| formula | symmetry | theory | result |
|---|---|---|---|
| Nb3K2Se6 | Amm2 | r2SCAN meta-GGA | K_0 51 GPa |
| Mg2TeS | I-42d | the study of doping limits (r2SCAN+rVV10, against HSE06's band edges) | n-type doping limit below the CBM -0.33 eV; p-type doping limit above the VBM 0.33 eV |